HgN2Br2 (C2/m) by r2SCAN+rVV10 => average Bader charge of Hg 0.72 e, average Bader charge of N -0.01 e, average Bader charge of Br -0.35 e
beta-Sn2P2O7 (P-1) by r2SCAN => average Bader charge of Sn 1.54 e, average Bader charge of P 3.87 e, average Bader charge of O -1.55 e
Sr3Cu2Cd2P4 (P-3m1) by r2SCAN => average Bader charge of Sr 1.44 e, average Bader charge of Cu -0.04 e, average Bader charge of Cd 0.55 e, average Bader charge of P -1.33 e
CaIr2Zn5 (Immm) by r2SCAN => average Bader charge of Ca 1.44 e, average Bader charge of Ir -1.38 e, average Bader charge of Zn 0.26 e